DFT results

crystal, space group, case, theory, result
AgCu₂Al₄, R3̄m, "(0001) surface plane, 15.3 Å thick film", HSE06, calculated band gap 0.00 eV
CsBF4, Pnma, "(010) surface, 8.7 Å film", HSE06, calculated smallest direct gap 8.905 eV